DFT results

a TbMg(110) contact on silver gallium sulfide (101) was studied in r2SCAN+rVV10 with HSE06 band edges (remark: this method failed a lab check: a barrier's change between two metals on one substrate; 4f levels left out), where its φBn equals 0.35 eV and its φBp equals 1.92 eV. ErPt2 deposited on cadmium selenide (0001) was studied in r2SCAN with HSE06 band edges (remark: this method failed its lab check; 4f levels left out), where its φBn equals -0.82 eV and its φBp equals 2.24 eV. amorphous SiO2 on AlGaAs2 was studied in r2SCAN with hybrid band edges (remark: a learned potential made the glass; this method failed its lab check), where its CBO (SiO2 − AlGaAs2) equals 2.857 eV and its VBO (AlGaAs2 − SiO2) equals 5.237 eV. Within r2SCAN with HSE06 band edges, barium monosilicide deposited on silicon(111), with Zr segregation (remark: this method failed its lab check) is found to have a φBn of 0.38 eV and a φBp of 0.74 eV. erbium monosilicide deposited on silicon(001), with S segregation was studied in r2SCAN with HSE06 band edges (remark: this method failed its lab check; 4f levels left out), where its φBn equals 0.29 eV and its φBp equals 0.82 eV. the iron(110)/lithium oxide (111) interface was studied in r2SCAN+rVV10 with HSE06 band edges, where its φBn equals 4.38 eV. Rh(111) on TiO2-ended SrTiO3(001) (cubic perovskite structure) was studied in r2SCAN+rVV10 with HSE06 band edges, where its φBn equals 0.59 eV. ScRu deposited on 3C-SiC(001) was studied in r2SCAN with HSE06 band edges (remark: this method failed its lab check), where its φBn equals 0.52 eV and its φBp equals 1.70 eV. Within r2SCAN+rVV10 with HSE06 band edges, a tin(110) contact on SrZnF4(101) (remark: this method failed a lab check: a barrier's change between two metals on one substrate) is found to have a φBn of 2.61 eV and a φBp of 5.05 eV. titanium deposited on O-terminated diamond(111) was studied in r2SCAN with HSE06 band edges (remark: this method failed its lab check), where its φBn equals 3.65 eV and its φBp equals 1.65 eV. Within r2SCAN+rVV10 with HSE06 band edges, the silver(001)/bismuth oxide (010) interface is found to have a φBn of 1.22 eV. Within r2SCAN+rVV10 with HSE06 band edges, a PtTe(0001) contact on strontium uranate (01-12) (remark: this method failed a lab check: a barrier's change between two metals on one substrate) is found to have a φBn of 1.25 eV and a φBp of 2.11 eV. Im-3m Cr(110) on F-43m SiC(110) was studied in r2SCAN+rVV10 with HSE06 band edges (remark: this method failed a lab check: a barrier's change between two metals on one substrate), where its φBn equals 0.38 eV and its φBp equals 1.85 eV. Measurements on Cr on SiC find a Schottky barrier for electrons of 1.2 eV (300 K, n-type, highest reported value). Fm-3m ScSb(100) on P4mm PbTiO3(210) was studied in r2SCAN+rVV10 with HSE06 band edges (remark: this method failed a lab check: a barrier's change between two metals on one substrate), where its φBn equals 0.38 eV and its φBp equals 2.48 eV. monolayer SnSe on TiN(100) was studied in r2SCAN+rVV10 with HSE06 band edges (remark: the sheet didn't stay whole; this method failed a lab check: a barrier's change between two contacts, against spectra), where its φBn equals 0.039 eV and its φBp equals 1.506 eV. an a-Ta2Zr2O9 gate dielectric on 4H-SiC was studied in r2SCAN with hybrid band edges (remark: a learned potential made the glass; this method failed a lab check: barrier for electrons), where its CBO (Ta2Zr2O9 − 4H-SiC) equals 0.323 eV. Within r2SCAN with HSE06 band edges, palladium antimonide deposited on AlGaN2(000-1) (remark: this method failed its lab check) is found to have a φBn of 2.01 eV and a φBp of 2.18 eV. Within DFT-r2SCAN, Se in place of P at the interface of TiN(001) on InP(001) (1.43×10¹⁴ per cm²) (remark: the Fermi level reaches a band edge; a lone dopant may differ; an idealized interface; this method failed its lab check on Si and Ge) is found to have an electron injection barrier at the contact of 0.26 eV and a hole barrier height of 0.77 eV. Ni3Sb deposited on boron phosphide (001) was studied in r2SCAN with HSE06 band edges (remark: this method failed its lab check), where its φBn equals 1.39 eV and its φBp equals 0.56 eV. MoP on AlN(000-1) was studied in r2SCAN with HSE06 band edges (remark: this method failed its lab check), where its φBn equals -0.44 eV and its φBp equals 6.04 eV. Sc3In on SiGe(001) was studied in r2SCAN with HSE06 band edges (remark: this method failed its lab check), where its φBn equals 0.28 eV and its φBp equals 0.75 eV. the iridium(111)/lead(II) oxide (001) interface was studied in r2SCAN+rVV10 with HSE06 band edges, where its φBn equals 0.78 eV. VZn3 deposited on 3C-SiC(001) was studied in r2SCAN with HSE06 band edges (remark: this method failed its lab check), where its φBn equals 0.37 eV and its φBp equals 1.86 eV. the antimony(0001)/brookite-type titanium dioxide (110) interface was studied in r2SCAN+rVV10 with HSE06 band edges, where its φBn equals 0.56 eV. Within r2SCAN+rVV10 with HSE06 band edges, a Pd3Sn(111) contact on lithium oxide (111) (remark: this method failed a lab check: a barrier's change between two metals on one substrate) is found to have a φBn of 4.89 eV and a φBp of 1.77 eV. the potassium(110)/strontium fluoride (111) interface was studied in r2SCAN+rVV10 with HSE06 band edges, where its φBn equals 1.40 eV. Within r2SCAN with HSE06 band edges, titanium monoboride deposited on germanium(001) (remark: this method failed its lab check) is found to have a φBn of 0.47 eV and a φBp of 0.19 eV. titanium monosilicide deposited on silicon(001), with Ge segregation was studied in r2SCAN with HSE06 band edges (remark: this method failed its lab check), where its φBn equals 0.48 eV and its φBp equals 0.64 eV. Within r2SCAN+rVV10 with HSE06 band edges, the platinum(111)/tetragonal zirconia-type hafnium oxide (101) interface is found to have a φBn of 3.25 eV. Measurements on Pt on HfO2 find a Schottky barrier for electrons of 3.3 eV (film, from band gap minus valence band offset, XPS). Within r2SCAN with HSE06 band edges, ZrMo2 deposited on 3C-SiC(110) (remark: this method failed its lab check) is found to have a φBn of 0.40 eV and a φBp of 1.82 eV. P63/m Ti3Se4(10-10) on F-43m CdSe(110) was studied in r2SCAN+rVV10 with HSE06 band edges (remark: this method failed a lab check: a barrier's change between two metals on one substrate), where its φBn equals -0.21 eV and its φBp equals 1.60 eV. Within r2SCAN with hybrid band edges, an a-Al0.6Y0.4O1.29N0.14 gate dielectric on gallium nitride (remark: a learned potential made the glass; this method failed a lab check: barrier for electrons) is found to have a CBO (Al0.6Y0.4O1.29N0.14 − GaN) of 1.726 eV.